Crystal	Space group	Functional	Remark	top zone-centre optical mode [cm⁻¹]
CoAgCu2	#123	EAM (force field)	without LO-TO splitting	255